DFT results

AlN(0001), with OH on three in four of the top Al atoms and H2O on the rest, Si atom (bonded to 2 H and 2 Cl, and to O of the surface) of intact adsorbed SiH2Cl2, coverage 1.00 per nm² by r2SCAN+rVV10 (remark: the slab has an unscreened polarization field; the surface is metastable, as it has a lower form; at best metastable, as a reacted form is lower; a bond of the surface opens) → shortest bond length Si-H 1.49 Å, longest bond length Si-H 1.50 Å, shortest bond length Si-Cl 2.26 Å, longest bond length Si-Cl 2.28 Å, bond length Si-O (to the surface) 1.63 Å, height above the adsorbate-free surface's top heavy atom 1.6 Å